DFT results

According to HSE06+D3, orthorhombic SF4 (Fdd2) has a net magnetic moment μ of 0.00 μ_B/atom.
According to r2SCAN, monoclinic Sc4N3 (C2/m) has a net magnetic moment μ of 0.00 μ_B/atom.
At the r2SCAN level, tetragonal SrCaCo2N2 (P-4m2) (temperature: 300) (remark: without scattering by spins) shows a r2SCAN-BTE phonon thermal conductivity at 300 K, maximised over all directions of 24.16 W/m-K, a directionally averaged lattice thermal conductivity κl at 300 K for a monoisotopic composition (Peierls–Boltzmann equation, r2SCAN) of 18.17 W/m-K, an aa component of the lattice thermal conductivity tensor at 300 K (BTE with r2SCAN force constants) of 24.16 W/m-K, a b-axis κl at T = 300 K obtained by solving the BTE with the r²SCAN functional of 24.16 W/m-K and a c-axis κ_lat at 300 K from first-principles Boltzmann transport (r²SCAN) of 5.77 W/m-K.
According to r2SCAN+rVV10, trigonal CaCl2O2 (P-3m1) has a net magnetic moment μ of 0.00 μ_B/atom.